{"compound": "Sc2TiInO6", "space_group": "R3", "method": "MACE-MPA-0 (machine-learned potential)", "lowest optical-branch frequency at the BZ center (negative for an imaginary mode) [cm^-1]": 141.8}